Computed values

crystal & symmetry & functional & clamped-ion dielectric permittivity ε(∞) & ε$_{0}$ − ε$_{∞}$ & refractive index & birefringence & below-bandgap Fresnel reflectance & electronic contribution to the polarizability [Å³ per formula unit] \\
\hline
Fe$_{4}$Cu$_{3}$TbO$_{12}$ & Im-3, cubic & r2SCAN+U and PBEsol+U & 15.1 & 19.5 & 3.89 & 0.000 & 0.350 & 39.4 \\
SiSeS & Ima2, orthorhombic & r2SCAN and r2SCAN+rVV10 & 4.32 & 1.19 & 2.08 & 0.388 & 0.123 & 9.89 \\